Simulation summary

## monoclinic gallium oxide, complex formed by an indium-for-gallium substitution and an oxygen-site vacancy, charge +1, spin 1/2, on the Ga site with 4 O at a mean 1.84 Å and the O site with 3 Ga at a mean 1.91 Å, about Cs symmetry, nucleus: Ga with 6 O at 1.92 to 2.08 Å, 3.53 Å from the atom with the most spin, mean of 2 alike
r²SCAN on HSE06 geometries results
remark: this charge is never the stable one; the isotropic part lacks core polarization; in a test radical the isotropic part was over 25% off the all-electron value
A_iso(⁶⁹Ga): 28.4 MHz
⁶⁹Ga anisotropic hyperfine parameter b (A∥ = a + 2b): 1.10 MHz

## zinc-blende gallium phosphide (F-43m, no. 216), complex formed by a sulfur-for-phosphorus substitution and a sulfur-for-phosphorus substitution, charge +1, spin 1/2, about C2v symmetry, nucleus: Ga with 2 P at 2.39 to 2.40 Å and 2 S at 2.53 Å, with the most spin
PBEsol on HSE06 geometries results
remark: this charge is never the stable one; the isotropic part lacks core polarization
A_iso(⁶⁹Ga): 2665 MHz
⁶⁹Ga anisotropic hyperfine parameter b (A∥ = a + 2b): 26.5 MHz

## wurtzite gallium nitride, rhenium-for-gallium substitution, charge +3, spin 1/2, about Cs symmetry, nucleus: Ga with 4 N at 1.92 to 2.08 Å, 3.28 Å from the atom with the most spin, mean of 2 alike
DD-PBE0 on HSE06 geometries results
remark: the isotropic part lacks core polarization
A_iso(⁶⁹Ga): 41.7 MHz
⁶⁹Ga anisotropic hyperfine parameter b (A∥ = a + 2b): 6.00 MHz

## zinc-blende gallium arsenide (F-43m, no. 216), complex formed by a silicon-for-arsenic substitution and an arsenic-site vacancy, charge -1, spin 1/2, about C1 symmetry, nucleus: Ga with 3 As at 2.51 to 2.65 Å and 1 Ga at 2.90 Å, 3.57 Å from the atom with the most spin
r²SCAN on HSE06 geometries results
remark: this charge is never the stable one; the isotropic part lacks core polarization; in a test radical the isotropic part was over 25% off the all-electron value
A_iso(⁶⁹Ga): 254 MHz
⁶⁹Ga anisotropic hyperfine parameter b (A∥ = a + 2b): 9.83 MHz